1. InGaZnO₄ in a low-density amorphous state at 4.75 g/cm³, O atom (bonded to 3 Ga; 3.64 Å from the defect) at interstitial H (charge +1; as a hydroxyl; nearest metals Ga at 2.5 Å, Ga at 2.7 Å, In at 2.8 Å, Ga at 3.3 Å and Ga at 3.9 Å): LAK on r2SCAN geometries (remark: such values missed their lab check; a learned potential made the glass; includes a lasting rearrangement of the glass) NQCC C_Q for ¹⁷O 5.32 MHz
2. amorphous In-Ga-Zn oxide (In:Ga:Zn = 4:1:1), O atom (bonded to 3 In at 2.00 to 2.19 Å), defect-free, quenched sample 3: HSE06 on r2SCAN geometries (remark: such values missed their lab check; a learned potential made the glass) NQCC C_Q for ¹⁷O 4.98 MHz